compound & system & functional & remark & interlayer sliding energy measured from the AcBbA BcCaB registry [meV per unit cell] & interlayer distance between facing atomic planes [angstrom] \\
\hline
a bilayer of α-In2Se3 (fourfold side down) on α-In2Se3 (fourfold side up) midway between AcBbA BcCaB and AcBbA CaAbC stacking & at +1% biaxial strain, sites lettered from the bottom, anions in capitals & DFT-LDA & not checked against measurements; a layer's own planes slip at some shifts, so it may keep its form only by symmetry & 23.43 & 3.027 \\